DFT results

With DFT (r2SCAN), we obtain for LiDFP (space group C2/c) a distance to the convex hull of 0.0 meV per atom, a cohesive energy of 4.77 eV per atom and a ρ of 2.04 g/cm^3.
With DFT (r2SCAN), we obtain for AlTaO4 (space group C2/m) a stiffness matrix element C<sub>46</sub> of -10.3 GPa.
Calculations on SbTeAt (space group C2/m) with r2SCAN+rVV10 yield a V<sub>zz</sub> at the Sb nucleus of -14.3 ×10²¹ V/m², an EFG asymmetry parameter η at the Sb site of 0.11, a magnitude of the Sb quadrupole coupling constant of 188 MHz, a highest NQR transition frequency for Sb of 56.4 MHz, a V<sub>zz</sub> at the Te nucleus of 21.2 ×10²¹ V/m² and an EFG asymmetry parameter η at the Te site of 0.54.
Calculations on RuSb<sub>2</sub>O<sub>6</sub> (space group P4<sub>2</sub>/mnm) with DFT (r2SCAN) yield a Curie temp. of 14 K, a mean-field transition temperature T<sub>MF</sub> of 18 K, a paramagnetic Curie–Weiss temperature of 18 K and a magnon energy bandwidth of 76 meV.
With DFT (r2SCAN), we obtain for Rh<sub>2</sub>MnAl (space group P4/mmm) a formation energy from the elements of -0.83 eV per atom.
Calculations on C<sub>24</sub>H<sub>32</sub>Lu<sub>2</sub>O<sub>22</sub> (space group P-1) with r2SCAN+rVV10 yield a formation energy from the elements of -0.88 eV per atom.
With DFT (r2SCAN), we obtain for Zr<sub>3</sub>NbCo<sub>8</sub> (space group R3m) a Zr 4d PDOS at E<sub>F</sub> (states/eV/Zr atom) of 0.71, a Nb 4d PDOS at E<sub>F</sub> (states/eV/Nb atom) of 1.75 and a Co 3d PDOS at E<sub>F</sub> (states/eV/Co atom) of 0.55.
With DFT (r2SCAN), we obtain for Ca<sub>3</sub>FeN<sub>3</sub> (space group Cmcm) a bulk elastic modulus of 94 GPa.
With r2SCAN+U shifted to the HSE06 gap, we obtain for Fe8SiO12 (space group P21/m) an index of refraction for b-polarized light (589 nm) of 1.38, an index of refraction at 43° to the a-axis for a wavelength of 589 nm of 2.36 and a n at 589 nm along the indicatrix axis 43° from the crystallographic c axis of 2.78.
With DFT (r2SCAN), we obtain for YScO<sub>2</sub>Se (space group P2<sub>1</sub>/m) a bulk elastic modulus of 89 GPa.
Calculations on CaBePu2N4 (space group Cmcm) with DFT (r2SCAN) yield a V<sub>zz</sub> at the Ca nucleus of 1.02 ×10²¹ V/m², an EFG asymmetry parameter η at the Ca site of 0.69, a magnitude of the Ca quadrupole coupling constant of 1.01 MHz, a highest NQR transition frequency for Ca of 0.205 MHz, a V<sub>zz</sub> at the Be nucleus of -0.72 ×10²¹ V/m² and an EFG asymmetry parameter η at the Be site of 0.39.
Calculations on SrCu<sub>6</sub>Al<sub>6</sub> (space group Immm) with DFT (r2SCAN) yield an unscreened plasma frequency of 5.03 eV, a square root of the mean-square Fermi velocity of 7.16 ×10⁵ m/s, a figure of merit ρ<sub>0λ</sub> of 14.6 ×10⁻¹⁶ Ω m², an ω<sub>p</sub>,min of 4.55 eV, a largest intraband plasma frequency of 5.80 eV and a ρ × λ (best axis) of 11.3 ×10⁻¹⁶ Ω m².
With r2SCAN+rVV10, we obtain for Y<sub>4</sub>AgBiS<sub>8</sub> (space group R3m) a modulus of rigidity of 17.2 GPa, an elastic modulus of 47.4 GPa, a Poisson's coefficient ν of 0.38, a ρ of 4.24 g/cm^3, a bulk modulus B of 63.6 GPa and a universal anisotropic index of 0.57.
With DFT (r2SCAN), we obtain for Zr<sub>8</sub>ZnC<sub>4</sub> (space group I4/m) a modulus of rigidity of 45.0 GPa, an elastic modulus of 120 GPa, a Poisson's coefficient ν of 0.34, a ρ of 6.27 g/cm^3, a bulk modulus B of 123 GPa and a universal anisotropic index of 11.
Calculations on Hf<sub>4</sub>Mn (space group I4/m) with DFT (r2SCAN) yield a mean Bader atomic volume of hafnium of 19.6 Å^3 and a mean Bader atomic volume of manganese of 19.7 Å^3.
Calculations on Ac<sub>2</sub>PtZn<sub>3</sub> (space group Pmm2) with DFT (r2SCAN) yield a density of states at the Fermi level of 0.66 per eV per atom.
With r2SCAN shifted to the HSE06 gap, we obtain for Ba<sub>5</sub>Ge<sub>2</sub>N<sub>6</sub> (space group C2/c) a refractive index along c* at a wavelength of 589 nm of 2.54, a RI at 589 nm (along a) of 2.55 and an index of refraction for b-polarized light (589 nm) of 2.60.
With r2SCAN+U, we obtain for CeAsO<sub>3</sub> (space group P2<sub>1</sub>/m) a splitting between the top valence band and the next same-spin band of 0.00 eV and a splitting between the highest spin-up and highest spin-down valence states of 1.15 eV.
Calculations on MnAlO(PO<sub>4</sub>) (space group P2<sub>1</sub>/c) with r2SCAN+U yield a shortest P–O distance of 1.53 Å, a shortest Al–O distance of 1.74 Å and a shortest Mn–O distance of 2.13 Å.
With r2SCAN+U, we obtain for trimanganese tetroxide (space group I4<sub>1</sub>/amd) a net magnetization of 0.00 μ_B/atom. When it is measured, the saturation moment per atom is 0.264 μB (body-centred tetragonal, 0 K).
With r2SCAN+rVV10 shifted to the HSE06 gap, we obtain for Cs2TlSbBr6 (space group P21/c) a calculated optical absorption onset relative to E<sub>g</sub> of 0.07 eV, a threshold energy for direct absorption of 10 per micrometer of 2.71 eV, a direct absorption coefficient at 589 nm of 1.9 per μm and a theoretical maximum power conversion efficiency of a 0.5 μm thick solar cell from direct absorption of 21.3 %.
With DFT (r2SCAN), we obtain for Sr<sub>5</sub>Sn<sub>3</sub> (space group I4/mcm) a calculated band gap E<sub>g</sub> of 0.00 eV.
With DFT (r2SCAN), we obtain for Rb3Li2HgF8 (space group P-3m1) a cell volume per atom of 17.0 Å^3/atom.
With r2SCAN+rVV10, we obtain for Fr<sub>2</sub>Te<sub>2</sub>Se<sub>3</sub> (space group C2/m) a density of states at the Fermi level of 0.072 per eV per atom.
With DFT (r2SCAN), we obtain for CaZn<sub>3</sub>Al<sub>2</sub> (space group Cmcm) a modulus of rigidity of 30.9 GPa, an elastic modulus of 80.0 GPa, a Poisson's coefficient ν of 0.30, a ρ of 4.35 g/cm^3, a bulk modulus B of 65.2 GPa and a universal anisotropic index of 1.3.
Calculations on Nd3Ni6Ga2 (space group Im-3m) with DFT (r2SCAN) yield a shortest Ni–Ga distance of 2.49 Å and a shortest Nd–Ni distance of 2.82 Å.
Calculations on RaSbO2Br (space group Cmcm) with r2SCAN with spin–orbit coupling yield a valence-band spin splitting of 0.00 meV, a spin-splitting parameter α of the valence band of 0.00 eV Å, a magnitude of the conduction-band spin splitting of 0.00 meV and a spin-splitting parameter α of the conduction band of 0.00 eV Å.
Calculations on Pd7Pt (space group Fm-3m) with DFT (r2SCAN) yield a modulus of rigidity of 55.9 GPa, an elastic modulus of 153 GPa, a Poisson's coefficient ν of 0.37, a ρ of 13 g/cm^3, a bulk modulus B of 191 GPa and a universal anisotropic index of 1.1.
Calculations on Pb<sub>2</sub>Cu<sub>2</sub>Cl<sub>7</sub> (space group C2/m) with r2SCAN+U+rVV10 yield a distance to the convex hull of 97 meV per atom, a ρ of 4.36 g/cm^3 and a spin-orbit-corrected formation energy per atom of -0.941 eV per atom.
Calculations on Ti2SbP (space group P63/mmc) with DFT (r2SCAN) yield a modulus of rigidity of 76.7 GPa, an elastic modulus of 190 GPa, a Poisson's coefficient ν of 0.24, a ρ of 5.72 g/cm^3, a bulk modulus B of 121 GPa and a universal anisotropic index of 0.60.
Calculations on C<sub>14</sub>H<sub>16</sub>O<sub>8</sub>S (space group P2<sub>1</sub>) with r2SCAN+rVV10 yield a Bader partial charge averaged over C sites of 0.35 e, a Bader partial charge averaged over H sites of 0.11 e, a Bader partial charge averaged over O sites of -1.23 e and a Bader partial charge averaged over S sites of 3.24 e.
With DFT (r2SCAN), we obtain for Pd5Ga3 (space group Pbam) a Pd 4d PDOS at E<sub>F</sub> (states/eV/Pd atom) of 0.31, a Ga 4s PDOS at E<sub>F</sub> (states/eV/Ga atom) of 0.047 and a Ga 4p PDOS at E<sub>F</sub> (states/eV/Ga atom) of 0.39.